With PBEsol+DMFT, we obtain for AlCuAgMn (space group F-43m) (-2% biaxial strain in the (001) plane) a largest lasting moment of a d shell in the paramagnet of 3.473 μB and a largest instantaneous moment of a d shell of 3.614 μB. With HSE06+D3(BJ), we obtain for Al2Li2Se3Te (space group Pm) a calculated band gap of 1.29 eV.